{"formula": "Au₄Sr₂Ba₂As₃P", "sg": "C2", "xc": "HSE06 hybrid DFT", "mean density of states in a window of roughly ±0.4 eV centred on E_F [states/eV per atom]": 0.120, "ΔE_mix vs. I-4m2 BaSrAu₂P₂ and I-4m2 BaSrAu₂As₂ [meV/atom]": 1.820}
{"formula": "Cu₄Ca₂SiGe", "sg": "P-3m1", "xc": "r2SCAN meta-GGA", "mean density of states in a window of roughly ±0.2 eV centred on E_F [states/eV per atom]": 0.327}
{"formula": "Mg-Mo-Ir compound MgMo₄Ir₅", "sg": "P4/mmm", "case": "(110) slab, 7.8 Å thick film", "xc": "HSE03", "work function φ [eV]": 4.68}
{"formula": "palladium titanium germanide PdTi₂Ge₂", "sg": "P4/mbm", "xc": "DFT (PBEsol)", "formation energy [eV/atom]": -0.68}